| Crystal | Space group | Functional | Result |
|---|---|---|---|
| tetragonal Pt5NiNb | P4/mmm | r²SCAN | magnitude of m_s(Ni) with SOC 0.93 Bohr magnetons; net spin magnetisation including spin-orbit coupling 1.65 μB per formula unit |
| cubic SnNiFeTi | F-43m | r²SCAN | theoretical E_g (with SOC) 0.00 eV |
| orthorhombic BeCuRbSe2 | Cmme | r²SCAN | electron band mass 0.52 m0 |
| trigonal Cm2CBr2 | P-3m1 | HSE | theoretical minimum direct band gap 0.39 eV |
| cubic HfNH | F-43m | r²SCAN | average net Bader charge per Hf atom 2.42 e; average net Bader charge per N atom -1.77 e; average net Bader charge per H atom -0.65 e |
| monoclinic FeNbTi4 | C2/m | r²SCAN | magnetization 0.086 T; spin polarization of the density of states at the Fermi level 15 % |
| Na2SrBe2F8 | R-3m | r²SCAN | average net Bader charge per Na atom 0.92 e; average net Bader charge per Sr atom 1.74 e; average net Bader charge per Be atom 1.78 e; average net Bader charge per F atom -0.89 e |
| tetragonal Ir4Ca2Ge3Sb | P-4m2 | r²SCAN | Im ε_inter at ħω = 0.5 eV 49; Im ε_inter at ħω = 0.75 eV 43; Im ε_inter at ħω = 1 eV 29; Im ε_inter at ħω = 1.25 eV 25; Im ε_inter at ħω = 1.5 eV 33; Im ε_inter at ħω = 2 eV 15 |
| Ti2PdPtGe2 | Pm | r²SCAN | E_f -0.8 eV/atom |
| orthorhombic GaZnRh2 | Pmma | r²SCAN | Im ε_inter at ħω = 0.5 eV 25; Im ε_inter at ħω = 0.75 eV 18; Im ε_inter at ħω = 1 eV 15; Im ε_inter at ħω = 1.25 eV 15; Im ε_inter at ħω = 1.5 eV 16; Im ε_inter at ħω = 2 eV 16 |
| orthorhombic UCuSr2S5 | Cmc21 | r²SCAN shifted to the HSE06 gap | theoretical blueshift of the absorption onset from the bandgap 0.15 eV; lowest photon energy with direct absorption coefficient α_dir ≥ 10 μm⁻¹ 2.48 eV; direct-transition absorption coefficient α(589 nm) 7.4 per μm; ideal solar conversion efficiency of a 0.5 micron thick PV cell without phonon-assisted absorption 27.0 % |
| monoclinic NpFeAg2O6 | C2/m | r²SCAN+U | magnitude of m_s(Fe) with SOC 3.97 Bohr magnetons |
| YMg7 | Fm-3m | r²SCAN | Im ε_inter at ħω = 3 eV 8.5; Im ε_inter at ħω = 5 eV 1.9 |
| monoclinic Na6(PO4)2·H2O | C2/c | r²SCAN | pressure coefficient of the band gap dE_g/dP 114 meV/GPa; theoretical volume deformation potential of the band gap a_V -6.01 eV; theoretical hydrostatic deformation potential of the lowest direct gap (dE/d ln V) -6.01 eV; B 52.6 GPa |
| cubic Y4SbTe3 | Pm-3m | r²SCAN+rVV10 | reflectivity for light of wavelength 450 nm 25 %; reflectivity for light of wavelength 550 nm 20 %; reflectivity for light of wavelength 633 nm 18 %; reflectivity for light of wavelength 650 nm 17 % |
| hexagonal AlPd2Ca | P63/mmc | r²SCAN | bulk modulus B 65 GPa |